| crystal | symmetry | case | method | formation energy [eV/atom] | measured |
|---|---|---|---|---|---|
| Pb2FeVO6 | No. 38 | - | r2SCAN+U | -1.79 | - |
| KAuI3 | No. 12 | - | DFT-PBE | -0.67 | - |
| ordered CdTe0.75Se0.25 | No. 121 | - | DFT-HSE06 | -0.63 | - |
| Ca3YMn3O9 | No. 1 | - | r2SCAN+U | -2.78 | - |
| LiSn | R-3 | - | DFT-r2SCAN | -0.31 | LiSn (ζ): formation enthalpy -70.2 kJ/mol |
| Cu7Al7Cr6Se20 | C2 | - | HSE06+D3 | -0.71 | - |
| KGdS2 | R-3m | - | DFT-PBE | -1.90 | - |
| LiErS2 | No. 166 | - | r2SCAN+rVV10 | -2.15 | - |
| NiZrTiS4 | No. 8 | - | r2SCAN+rVV10 | -1.46 | - |
| As2Te10Cl4 | P1 | - | r2SCAN+D4 | -0.25 | - |
| Os3Be7B7 | No. 8 | - | DFT-r2SCAN | -0.09 | - |
| Co3PtH | No. 221 | - | DFT-PBEsol | -0.06 | - |
| Rh2CuSi | No. 225 | - | DFT-r2SCAN | -0.57 | - |
| LuNi2H6 | No. 225 | - | DFT-r2SCAN | -0.37 | - |
| Ti6Ga2Ge | P-62m | - | DFT-r2SCAN | -0.50 | - |
| Li7GaSi | No. 156 | - | DFT-r2SCAN | -0.22 | - |
| Fe3Pd | No. 225 | - | DFT-r2SCAN | 0.01 | - |
| Al3O4F | No. 63 | - | DFT-r2SCAN | -3.29 | - |
| Cs2AgF6 | Cmcm | - | DFT-r2SCAN | -2.02 | - |
| MoClF2 | No. 9 | - | r2SCAN+U | -2.23 | - |
| SrSiAsP | No. 24 | - | r2SCAN+rVV10 | -0.79 | - |
| Li3Ni3CoO8 | No. 166 | - | DFT-r2SCAN | -1.47 | - |
| Ni4Se5 | C2221 | - | DFT-r2SCAN | -0.29 | Ni0.80Se (alloy): formation enthalpy -66.2 kJ/mol (synthesis at 1050 K, recalculated to 298.15 K, direct synthesis calorimetry) |
| Cr2Pu2S5 | P21/m | - | DFT-r2SCAN | -1.47 | - |
| Sr2ZnO2Cl2 | No. 139 | - | HSEsol | -2.46 | - |
| BaPd5Pb3 | No. 63 | no spin | DFT-r2SCAN | -0.42 | - |
| EuMg2Bi2 | No. 164 | - | DFT-r2SCAN | -0.73 | - |
| U2Cr | No. 191 | - | DFT-r2SCAN | 0.10 | - |
| LiCuPt6O8 | No. 25 | no spin | DFT-r2SCAN | -0.67 | - |
| Zr8FeIr3 | No. 21 | - | DFT-r2SCAN | -0.55 | - |
| normal spinel MgAl2O4 | - | - | r2SCANh | -3.28 | formation enthalpy -2299.9 kJ/mol (298 K) |
| KCd4P3 | No. 166 | - | r2SCAN+rVV10 | -0.29 | - |